Calculations on MgCrRh$_{4}$Ga$_{2}$ (P4/mmm, no. 123) with r2SCAN+rVV10 yield a heat of formation of -0.63 eV per atom.

Calculations on Co$_{2}$Pd$_{3}$Pt$_{4}$ (C2/m, no. 12) with PET-OMat-S (machine-learned potential) yield a bulk modulus of 190 GPa.